Formula & Case & Method & Remark & IE_v [eV] \\
\hline
gaseous SiHFBr2 & name: dibromofluorosilane & r2SCAN-D4//ωB97X-D3(BJ) & this method's mean absolute error is over its lab check's limit & 10.70 \\